DFT results

| compound | symmetry | case | functional | mean NN distance [Å] | avg. 1NN shell distance (Ba site) [Å] |
|---|---|---|---|---|---|
| Ba5Mn5O13 | P4/m | on the lattice of Sr5Mn5O13 | r²SCAN | 2.056 | 2.791 |